Task: estimate the HISS result for MgCoNi3O8 (space group R-3m, no. 166) (-3% biaxial strain in the (11-20) plane) (remark: doubtful: the cell isn't fully relaxed).
Answer: computed band gap E_g 0.00 eV